With DFT (PBEsol), we obtain for Ba2LaRuO6 in R-3 a length of lattice vector a of 6.054 Å, a unit-cell edge length c of 14.59 Å, a crystallographic density D<sub>x</sub> of 6.570 g cm⁻³, an average nearest-neighbor distance ⟨d<sub>NN</sub>⟩ of 2.156 Å and a Ba–neighbour distance averaged over the 12 closest atoms of 3.022 Å.
With PBE+D3(BJ), we obtain for NbWSe<sub>4</sub> in P-6m2 ((0001) biaxial strain, ε<sub>∥</sub> = -2.4%) a length of lattice vector a of 3.268 Å and a unit-cell edge length c of 12.77 Å.
With DFT (PBEsol), we obtain for As substituting for Ge (next to 1 Si and 3 Sn) in Sn2SiGe3 in P3m1 (1 in 12) a length of lattice vector a of 4.195 Å, a unit-cell edge length c of 10.31 Å, an avg. dopant–NN distance (4 neighbors) of 2.607 Å and a ΔV/V (per-atom volumes) of 0.578 %.
With DFT (PBE), we obtain for NbTi<sub>3</sub>O<sub>8</sub> in Pmm2 a length of lattice vector a of 3.882 Å, a b-axis length of 6.099 Å and a unit-cell edge length c of 9.006 Å.
Calculations on SnGe3S4 in Pm with rev-vdW-DF2 yield a length of lattice vector a of 4.287 Å, a b-axis length of 3.767 Å, a unit-cell edge length c of 10.76 Å, a crystallographic density D<sub>x</sub> of 4.443 g cm⁻³, an average nearest-neighbor distance ⟨d<sub>NN</sub>⟩ of 2.483 Å and a S–neighbour distance averaged over the 3 closest atoms of 2.523 Å.
Calculations on Ga substituting for Si (next to 3 Mo, 5 Si, 1 Ta and 1 Ti) in TiTaMo2Si8 in C222 (6.25% Ga) with r2SCAN meta-GGA yield a length of lattice vector a of 8.329 Å, a b-axis length of 8.565 Å, a unit-cell edge length c of 4.691 Å, an avg. dopant–NN distance (10 neighbors) of 2.682 Å and a ΔV/V (per-atom volumes) of 0.584 %.
Calculations on SnBiSbTe<sub>4</sub> in R3m with rev-vdW-DF2 yield a length of lattice vector a of 4.406 Å, a unit-cell edge length c of 41.67 Å, a crystallographic density D<sub>x</sub> of 6.827 g cm⁻³, an average nearest-neighbor distance ⟨d<sub>NN</sub>⟩ of 3.104 Å and a mean interlayer spacing ⟨d⟩ of 13.89 Å.
Calculations on TiMo2Si6 in C222 with DFT (PBEsol) yield a length of lattice vector a of 4.665 Å, a b-axis length of 8.034 Å, a unit-cell edge length c of 6.459 Å, a crystallographic density D<sub>x</sub> of 5.601 g cm⁻³, an average nearest-neighbor distance ⟨d<sub>NN</sub>⟩ of 2.517 Å and a minimum nearest-neighbour distance of 2.501 Å.